First-principles data

compound, system, theory, remark, quadrupole coupling C_Q of ¹⁷O [MHz]
InGaZnO4 in the amorphous phase, "O atom (bonded to 1 Ga and 3 Zn; 2.87 Å from the defect) at an O vacancy holding two H (charge +2; as one H on metal and a hydroxyl; the missing O was bonded to 3 In and 1 Zn; nearest metals Zn at 1.7 Å, In at 2.2 Å, In at 2.3 Å, In at 2.5 Å and Zn at 3.0 Å)", HSE06 on r²SCAN geometries, "such values missed their lab check; a learned potential made the glass; the sign means little, as η is near 1", -1.93